{"formula": "Al5AsTe2Se2", "sg": "Immm", "xc": "PET-OMAD-S (machine-learned potential)", "V/N [Å3/atom]": 21.1}
{"formula": "HfZrSe4I4", "sg": "P1", "xc": "rev-vdW-DF2", "V/N [Å3/atom]": 31.7}
{"formula": "PdSbF6", "sg": "Fm-3m", "xc": "PET-MAD-S 1.6 (machine-learned potential)", "V/N [Å3/atom]": 18.7}
{"formula": "sodium selenide (NaSe)", "sg": "P6₃/mmc", "xc": "SevenNet-0 (machine-learned potential)", "V/N [Å3/atom]": 26.1}